Computed values

Q: What does PBE give for HfNF in F-43m (remark: doubtful)?
A: The mh* (harmonic average over directions) is 1.299 m0.

Task: estimate the LDA result for Cd2ZnSeTe2 in Imm2.
Answer: mh* (harmonic average over directions) 0.131 m0

Task: estimate the PBE result for ordered AgAlSe1.5Te0.5 in C2.
Answer: mh* (harmonic average over directions) 0.312 m0

Task: estimate the rev-vdW-DF2 result for SnSi2O6 in C2 (-1% strain applied along the [001] axis).
Answer: mh* (harmonic average over directions) 2.684 m0, elastic strain energy 0.300 meV atom⁻¹ and stress along the uniaxial loading direction (positive for tension) -0.684 GPa

Task: estimate the r²SCAN result for delafossite copper tantalum nitride ((10-10) plane strained biaxially by +0.8%).
Answer: mh* (harmonic average over directions) 0.354 m0, elastic strain energy 2.318 meV atom⁻¹ and avg. in-plane stress (+ = tension) 3.986 GPa

Q: What does revPBE give for γ-Si3N4 in Fd-3m (remark: doubtful)?
A: The mh* (harmonic average over directions) is 0.748 m0.

Q: What does PBE give for Pb3SnTi2O9 in P4/mmm (remark: doubtful)?
A: The mh* (harmonic average over directions) is 0.501 m0.

Task: estimate the r2SCAN+D3(BJ)-ATM result for ZrSnHf2Si4O16 in Immm ((001) plane strained biaxially by -1.2%).
Answer: mh* (harmonic average over directions) 1.587 m0, elastic strain energy 4.723 meV atom⁻¹ and avg. in-plane stress (+ = tension) -6.182 GPa

Q: What does vdW-DF give for ordered BaHf0.5Ti0.5O3 in P4/mmm (pressure: 8 GPa) (remark: doubtful)?
A: The mh* (harmonic average over directions) is 1.294 m0.

Task: estimate the LDA result for ordered Al1.5Ga0.5O3 in Cm ((010) plane strained biaxially by -3%) (remark: doubtful).
Answer: mh* (harmonic average over directions) 3.950 m0

Task: estimate the PBEsol result for Ga2Al2B3As7 in I-4m2 (pressure: 10 GPa).
Answer: mh* (harmonic average over directions) 0.207 m0

Q: What does PBE give for ScGa2Al2N5 in C2/m (remark: doubtful)?
A: The mh* (harmonic average over directions) is 0.608 m0.

Q: What does PBE+D3(BJ) give for monoclinic lithium metaborate (-2.25% strain applied along the [001] axis) (remark: doubtful)?
A: The mh* (harmonic average over directions) is 2.166 m0.

Task: estimate the PBEsol result for PbZnSeTe in R3m.
Answer: mh* (harmonic average over directions) 0.355 m0

Task: estimate the LDA result for a freestanding sheet of tin(IV) sulfide (SnS2) (biaxial strain ε∥ = +1%).
Answer: mh* (harmonic average over directions) 0.453 m0

Q: What does PBE+D3(BJ) give for Sb2PClI2 in Pmc21 (on the lattice of Sb2AsClI2)?
A: The mh* (harmonic average over directions) is 0.871 m0.

Q: What does PBEsol give for Si2GeO6 in C222 (+2.25% biaxial strain in the (001) plane) (remark: doubtful)?
A: The mh* (harmonic average over directions) is 2.829 m0 and the elastic strain energy is 5.017 meV atom⁻¹.

Q: What does PBE give for MgMnO3 in I4/mcm (remark: doubtful)?
A: The mh* (harmonic average over directions) is 2.466 m0.

Q: What does PBE give for Hf2SiN4 in I-42d (+2.4% equibiaxial strain in (001), other strain components zero)?
A: The mh* (harmonic average over directions) is 0.986 m0, the elastic strain energy is 18.49 meV atom⁻¹ and the avg. in-plane stress (+ = tension) is 9.667 GPa.

Task: estimate the PBE result for cubic barium titanium oxide (+3% equibiaxial strain in (001), other strain components zero) (remark: doubtful).
Answer: mh* (harmonic average over directions) 1.248 m0

Task: estimate the r²SCAN result for ordered Sc0.25Ga0.5Al0.25N in P3m1 ((0001) plane strained biaxially by +2.4%).
Answer: mh* (harmonic average over directions) 1.990 m0

Q: What does r²SCAN give for ordered Sn0.5Si0.5O2 in P2 (+1% strain applied along the [010] axis)?
A: The mh* (harmonic average over directions) is 5.117 m0, the elastic strain energy is 0.008 meV atom⁻¹ and the stress along the uniaxial loading direction (positive for tension) is 0.344 GPa.

Q: What does PBE give for HfZrO4 in Pc (-0.8% biaxial strain in the (001) plane)?
A: The mh* (harmonic average over directions) is 1.919 m0, the elastic strain energy is 2.213 meV atom⁻¹ and the avg. in-plane stress (+ = tension) is -3.478 GPa.

Q: What does mBJ give for ordered PbZr0.5Ti0.5O3 in Amm2?
A: The mh* (harmonic average over directions) is 0.669 m0.

Q: What does PBE+D3 give for MgZn5O6 in Cm (-1.2% strain applied along the [100] axis)?
A: The mh* (harmonic average over directions) is 0.609 m0.

Task: estimate the vdW-DF result for boron nitride (BN) in P-6m2 (+4.5% equibiaxial strain in (0001), other strain components zero) (remark: doubtful).
Answer: mh* (harmonic average over directions) 1.058 m0

Q: What does optB86b-vdW give for In3ScO6 in R3 (remark: doubtful)?
A: The mh* (harmonic average over directions) is 2.012 m0.

Q: What does PBEsol give for InGaAl4N6 in Cm ((100) plane strained biaxially by +0.8%) (remark: doubtful)?
A: The mh* (harmonic average over directions) is 0.880 m0.

Task: estimate the PBEsol result for Al3PAs2 in P3m1.
Answer: mh* (harmonic average over directions) 0.267 m0

Q: What does RPBE+D3 give for rocksalt rubidium fluoride (remark: doubtful)?
A: The mh* (harmonic average over directions) is 4.041 m0.

Q: What does rev-vdW-DF2 give for MgPbGe2N4 in Cm (remark: doubtful)?
A: The mh* (harmonic average over directions) is 1.062 m0.

Q: What does PBE give for H2CdGeO4 in Pm?
A: The mh* (harmonic average over directions) is 1.550 m0.